In₃AgAs₂S₂ (P4̄m2), at 3 GPa
functional: DFT-LDA
volume per atom: 24 A^3/atom